Computed values

| Crystal | Symmetry | System | Method | Remark | Result |
|---|---|---|---|---|---|
| Zn4Cu2Y3 | - | (001)-oriented film, about 8 Å thick (on the ordered crystal's own axes), with Lu for the outermost Y | DFT (r2SCAN) | - | density of states N(E) averaged over approximately EF ± 0.2 eV 0.865 states/eV per atom |
| Mo5S7SeTe2 | - | isolated sheet | HISS | doubtful | electron affinity (EA) 4.1 eV |
| BeZn3S4 | P-43m | neutral Cu interstitial, 32-atom cell | DFT (r2SCAN) | - | largest atomic shift in the host crystal 0.123 Å |
| molybdenum diarsenide | C2/m | calcium substituting for molybdenum (Ca_Mo), 25% Ca | r2SCAN+SOC | - | density of states N(E) averaged over approximately EF ± 0.4 eV 0.290 states/eV per atom |
| CaBaGe | Pnma | - | SOGGA | doubtful: it includes the strain energy of another functional's geometry | formation enthalpy -0.6 eV atom⁻¹ |
| Al3ZnAu4Sr2 | C222 | silver substituting for gold (Ag_Au) (site 1 of 3), 1 in 12 | DFT (PBEsol) | - | density of states N(E) averaged over approximately EF ± 0.4 eV 0.500 states/eV per atom |
| Nb2Cr2C3Si | P3m1 | - | DFT (PBEsol) | doubtful | formation enthalpy -0.3 eV atom⁻¹ |
| GaInIr2(110) slab | P4/mmm | 12.6 Å film | DFT (PBEsol) | - | calculated band gap 0.0 eV |
| Ta3As(110) slab | I-4 | 14.5 Å film | DFT (r2SCAN) | - | density of states N(E) averaged over approximately EF ± 0.2 eV 0.645 states/eV per atom |
| Al2PSb | I-42d | - | hybrid DFT (HSE06) | - | calculated minimum direct energy gap 1.803 eV |
| Sn2AgSe3(010) slab | Immm | 8.6 Å film | DFT-LDA | - | work function φ 4.6 eV |
| scheelite-type BaWO4 | I41/a | Ce substituting for Ba, 1 in 4 | DFT (PBEsol) | - | unit-cell parameter a 5.534 Å; length of lattice vector c 12.14 Å; average distance from the dopant site to its 8 nearest neighbors 2.512 Å; relative change in volume per atom -5.776 % |
| Rb4CsBr5 | Immm | - | DFT (PBEsol) | - | formation enthalpy -1.9 eV atom⁻¹ |
| ZnHg3Te4(100) slab | I-42m | 12.8 Å film | DFT (PBEsol) | - | surface energy γ 0.4 J m-2 |
| In4Ag2PdLa | R-3m | neutral indium vacancy defect (Vac_In) (4-fold site), 32-atom cell | TM | - | density of states N(E) averaged over approximately EF ± 0.4 eV 0.446 states/eV per atom |
| ZnPbTe2 | R3m | - | HSE06+D3 | - | volume 35 Å³ per atom |